Simulation summary

amorphous Ga-Zn mixed oxide with a molar Ga-to-Zn ratio of 1:1, Zn atom (bonded to 4 O at 1.90 to 2.16 Å), no defects, quench #3 | r²SCAN (remark: such values missed their lab check; a learned potential made the glass) | ⁶⁷Zn quadrupolar coupling constant C_Q -27.0 MHz | quadrupole asymmetry parameter η 0.85
NH3-mediated aqueous Si–O bond hydrolysis in the Si(NH2)3-OSiH3 cluster model of SiO_xN_y, 3 extra explicit H2O, [etchant] = 1 M, associative pathway | B3LYP-D4/C-PCM (remark: this method missed its lab check; probably overstates the barrier, as another protonated group would leave first) | Gibbs free energy increase at 25 °C between the two points that define the ωB97M-V barrier 71.8 kJ/mol
silanol-terminated SiO2(101) in the α-cristobalite structure, αOH = 4.9 OH/nm² (single silanols only), reaction O-VO(OiPr)2* + H2O + H2O → O-VO(OH)(OiPr)* + iPrOH + H2O (co-reactant's ligand exchange; following O-H* + VO(OiPr)3 → O-VO(OiPr)2* + iPrOH; the grafted V is bonded to one O of the surface), 1.63 nm² slab cell | r²SCAN+rVV10 | distance between H and O at the transition state, the shorter of two bonds the reaction forms 1.11 Å | TS bond distance H-O, longer of the two bonds formed in the reaction 1.41 Å | TS distance between the V and O atoms that become bonded 2.03 Å | R(O-H) in the transition-state geometry, shorter of the two bonds broken 1.06 Å | TS bond length of the longer of the two O–H bonds that are cleaved 1.31 Å | R(V-O) in the transition-state geometry, bond broken 2.01 Å
amorphous In-Zn oxide (In:Zn = 5:1), O atom (bonded to 3 In; 2.53 Å from the defect) at interstitial H (charge -1; as a hydroxyl; nearest metals In at 2.5 Å, In at 2.6 Å, In at 2.6 Å, In at 2.8 Å and In at 2.9 Å) | HSE06 on r²SCAN geometries (remark: such values missed their lab check; a learned potential made the glass; it may ionize in a larger cell; metals trap two of the electrons, and in HSE06 such forms are almost never as stable as charge +1) | ¹⁷O NMR quadrupolar coupling parameter C_Q 4.76 MHz
amorphous In-Ga oxide (In:Ga = 2:1), Ga atom (bonded to 5 O at 1.87 to 2.03 Å), defect-free, quenched sample 5 | HSE06 on r²SCAN geometries (remark: such values missed their lab check; a learned potential made the glass) | ⁷¹Ga NMR quadrupolar coupling parameter C_Q -20.9 MHz
thermal-mode ALD Rh on Rh(100) (precursor: Rh(2,4-pentanedionate)(CO)2, co-reactant: Si2H6), doses: 10 Pa for 2 s then 100 Pa for 10 s, with 5 s purges, acac: acetylacetonate | a mean-field microkinetic model on rev-vdW-DF2 (worse than guessing on published processes) (remark: this model missed its lab check; the model has no sink for the precursor's carbon, so any that stays limits growth; saturation is unsure, as dense layers rebuild the surface; no growth of Rh, with solid RhSi favoured; that may be false, as this functional puts deposition too far uphill) | net Rh growth per cycle at 100 °C 0.00 atoms/nm² | net Rh growth per cycle at 200 °C 0.00 atoms/nm² | net Rh growth per cycle at 300 °C 0.00 atoms/nm² | net Rh growth per cycle at 400 °C 0.00 atoms/nm²
β-Si3N4(0001) surface with 6.0 NH2/nm² and 6.0 NH/nm², reaction N-H* + Si3H8 → N-SiH2(SiH3)* + SiH4 (first ligand exchange), periodic cell with a 1.50 nm² cross section | RPBE//r²SCAN+rVV10 (remark: r2SCAN+rVV10 missed its lab check on barriers; a higher saddle may lie on the way; the saddle covers only part of the step) | transition-state energy above the adsorbed reactants 1.49 eV | E(TS) − E(separated reactants) 1.93 eV | reverse energy barrier from the product state before desorption 1.71 eV | effective activation barrier E_eff (maximum height of any state above any preceding state, desorption included) 1.93 eV
the aqueous conversion of [Zr(C4H3O6)(OH)2(H2O)2]⁻ (distorted pentagonal bipyramidal, singlet, ligand bound by 1 alcohol O, 1 alcohol OH and 1 carboxyl O, protonated at coordinated alcohol O) to [Zr(C4H4O6)(OH)3(H2O)2]⁻ (octahedral, singlet, ligand bound by 1 carboxyl O, protonated at alcohol O ×2), balanced by liquid water; ligand, in any protonation state: L-tartrate | PBE0-D3(BJ)/SMD//B3LYP-D4 with no outer waters (remark: not checked against measurements) | standard Gibbs energy change (ΔG°, 25 °C) -2.4 kJ/mol
pristine AlN(11-20), reaction PH3(g) → PH2* + H* (dissociative adsorption; PH2 goes to the Al atom and H to the N atom) at two bonded surface atoms (bare Al and bare N), periodic cell with a 1.07 nm² cross section | transition-state theory on RPBE//r²SCAN+rVV10 (remark: r2SCAN+rVV10 missed its lab check on barriers) | log10 of the barrier-crossing rate in s⁻¹ per vacant site from the gas phase at 1100 °C and 1 Torr 0.7 | log10 of the barrier-crossing rate in s⁻¹ per vacant site from the gas phase at 1350 °C and 1 Torr 1.1 | log10 of the barrier-crossing rate in s⁻¹ per vacant site from the gas phase at 1600 °C and 1 Torr 1.5 | log10 of the first-order rate constant in s⁻¹ for barrier crossing from the adsorbed state at 1100 °C 9.3
RhAl (space group Pm-3m), Bi migration by the vacancy mechanism, on Rh's site, paired with a vacancy of Rh | optB86b-vdW on r²SCAN geometries (remark: the same calculation in r2SCAN missed its lab check; may not be converged with the cell's size; an upper bound) | Ea for diffusion at constant cv 2.79 eV
polar orthorhombic (Pca21) HfO2 with Lu on 6.25% of the cation sites and compensating vacancies on 1.56% of the O sites, (001) thin film under +2% epitaxial strain, equal biaxial, one Hf30Lu2O63 SQS supercell, single-domain, Cartesian 1 along the longest lattice vector of the polar cell, 3 along +P with fluorite as the zero of polarization | r²SCAN (remark: not checked against measurements) | piezoelectric tensor element e33 -1.92 C m⁻² | piezoelectric tensor element e31 -3.26 C m⁻² | piezoelectric tensor element e32 -1.81 C m⁻² | piezoelectric tensor element e15 -0.64 C m⁻² | piezoelectric tensor element e24 0.35 C m⁻²
zinc-blende GaSb (space group F-43m), Ga on Sb's site next to interstitial H, charge -1, atom: Sb with 4 Ga at 2.64 to 2.68 Å, 4.0 Å from the defect | r²SCAN ΔSCF (remark: such values missed their lab check, which had only other elements; one k-point can split like atoms by about 0.3 eV) | Sb 3d core-electron binding energy shift (ΔCEBE) relative to the pristine lattice -0.29 eV | initial-state term of ΔEB(Sb 3d) (defective minus perfect crystal) -0.29 eV | core-hole screening component of the antimony 3d XPS chemical shift vs. the defect-free crystal 0.00 eV
cubic SiC (3C, F-43m) with 6.25% of the carbon atoms replaced by indium (3.0×10²¹ cm⁻³), non-SOC calculation, ordered array of neutral impurities, host at its undoped r2SCAN lattice constants | r²SCAN (remark: not checked against measurements; the conduction band edge is ill-defined) | doping-induced energy shift of the lowest sublevel of the split minority-spin conduction band minimum -0.598 eV | spectral weight carried by the lowest level split from the bottom of the conduction band, for minority spin 26 % | change in energy with doping of the next-to-lowest level split from the bottom of the conduction band, for minority spin 0.348 eV | spectral weight of the 2nd-lowest sublevel of the split CB edge for minority spin 63 %
Mg_Ti defect 3.1 Å beneath the Si/Ti-terminated (210) surface of TiSi, axis convention b < c < a | BEEF-vdW on rescaled rev-vdW-DF2 geometries (remark: the same calculation in rev-vdW-DF2 missed its lab check on pure metals) | Mg-for-Ti substitution energy vs. solid magnesium and titanium 2.18 eV | energy of segregation from the corresponding site 5.1 Å deep to this site (negative if favorable) -0.17 eV
m-ZrO2, substitutional Ge on the Zr site complexed with substitutional Mg on the Zr site, charge state -1, total spin 1/2, approximate point group C1 | PBEsol on HSE06 geometries (remark: this charge is never the stable one) | total germanium spin population 0.00 electrons | total magnesium spin population 0.00 electrons | total oxygen spin population 1.01 electrons | total zirconium spin population -0.01 electrons
the gas-phase oxygen transfer Cu(hfac) + N2O → CuO(hfac) + N2, hfac: hexafluoroacetylacetonate | ωB97X-D3(BJ) | 298 K reaction entropy at 1 bar 7.7 J/(mol K) | zero-point vibrational energy contribution to the heat of reaction -9.1 kJ/mol
isolated Co adatom on Ru(0001) with 25% Pb in the top layer | transition-state theory on r²SCAN+rVV10 with PBEsol's prefactor (remark: not checked against measurements; the adatom is metastable, as it's lower once it enters or rearranges the surface; the slab's magnetism may be an artefact; the added element's arrangement is assumed; the prefactor is assumed, and may be tenfold off) | rate constant kex(25 °C) per path for exchange with a surface atom 6.4e-06 s⁻¹ | rate constant kex(100 °C) per path for exchange with a surface atom 0.027 s⁻¹ | rate constant kex(250 °C) per path for exchange with a surface atom 380 s⁻¹ | rate constant kex(400 °C) per path for exchange with a surface atom 75000 s⁻¹
HfO2:(La,V) in the polar Pca2₁ phase, on 9.38% and 9.38% of cation sites respectively, stress-free, Hf26La3V3O64 SQS supercell, one configuration | r²SCAN+rVV10 (remark: not checked against measurements; the polar phase is strongly distorted) | VRH bulk modulus 118 GPa | polycrystalline shear modulus in the Hill approximation 64 GPa
gaseous RhCp(vtms)(CO), name: carbonyl(cyclopentadienyl)(vinyltrimethylsilane)rhodium | binary-encounter-Bethe (BEB) theory on G0W0 levels//ωB97X-D3(BJ) (remark: not checked against measurements) | total electron-impact ionization cross section Q_ion(8 eV) 0.133 Å² | total electron-impact ionization cross section Q_ion(10 eV) 1.13 Å² | total electron-impact ionization cross section Q_ion(12 eV) 3.20 Å² | total electron-impact ionization cross section Q_ion(15 eV) 7.47 Å² | total electron-impact ionization cross section Q_ion(20 eV) 16.4 Å² | total electron-impact ionization cross section Q_ion(30 eV) 29.0 Å²
α-Al2O3, substitutional Cr on the Al site, charge -2, spin 5/2, about C3 symmetry, nucleus: Al with 6 O at 1.80 to 2.10 Å, 2.87 Å from the atom with the most spin, mean of 3 alike | r²SCAN on HSE06 geometries | Voronoi atomic spin population ρ 0.007 electrons
amorphous In2O3, In atom (bonded to 5 O; to 4 O without the defect; 2.59 Å from the defect) at interstitial H (charge -1; as a hydroxyl; nearest metals In at 2.3 Å, In at 2.6 Å, In at 2.7 Å, In at 2.9 Å and In at 3.0 Å) | HSE06 on r²SCAN geometries (remark: such values missed their lab check, which had only other elements; a learned potential made the glass; metals trap two of the electrons, and in HSE06 such forms are almost never as stable as charge +1; includes a lasting rearrangement of the glass) | ¹¹⁵In quadrupole coupling C_Q (eQV_zz/h) -188 MHz
gas-phase protolysis NiCp2 + CH3SH → Ni(CH3S)Cp + CpH | ωB97M-V//ωB97X-D3(BJ) | Eckart tunnelling factor κ at 100 °C for the highest TS 1.6 | Eckart tunnelling factor κ at 200 °C for the highest TS 1.3 | Eckart tunnelling factor κ at 300 °C for the highest TS 1.2 | Eckart tunnelling factor κ at 400 °C for the highest TS 1.2
Zr(NMe2)4 adsorbed on a free monolayer of WS2, associative (non-dissociative) adsorption at 0.72 nm⁻² | r²SCAN+rVV10 | distortion energy of the surface on adsorption 0.00 eV | adsorbate contribution to the deformation energy 0.35 eV | interaction energy of adsorbate and substrate frozen in their adsorbed geometries -1.14 eV | nonlocal correlation contribution to the adsorption energy (dispersion) -0.81 eV
O vacancy near the o-Hf0.5Zr0.5O2(100)/a-SiO2 interface, 1.8 Å into the orthorhombic Hf0.5Zr0.5O2 from interface 2, total charge 0, reaction: the O vacancy + H2 → 2 H on its cations | r²SCAN (remark: one path at one site in one model; the start was held apart, and is no minimum; the H2 is bound to the site; a doubtful saddle; no saddle lies above both ends; the products have a lower arrangement; the end differs between HSE06 and r2SCAN; only H's modes are counted; not checked against measurements) | zero-point energy correction to the forward activation energy, with hydrogen 0.000 eV | ZPE correction to the forward barrier (D) 0.000 eV | ZPVE correction to the reverse reaction barrier with H 0.010 eV | zero-point correction to the reverse barrier with deuterium 0.007 eV | ΔE_ZPE (reaction, H) -0.010 eV | zero-point energy correction to the reaction energy, with deuterium -0.007 eV